First-principles data

Calculations on the band of the rock of SbH2 bonded to Si (one mode per cell) at the reacting site after the step SbH3(g) → SbH2* + H* (at the two atoms of one dimer (bare Si and bare Si)) on clean Si(001)-2×1 (2.4 nm² cell) with DFT-PBEsol (remark: not checked against measurements; the product may have lower forms; rough, from few k-points) yield an in-plane IR intensity per cell (x + y) of 19 km/mol.